First-principles data

According to r2SCAN+SOC, FeTiAsO$_{6}$ (P$\bar{3}$1c) has an orbital moments (spins along c, Fe) of 0.015 μB and an orbital moments (spins along [1 −1 0], Fe) of 0.017 μB.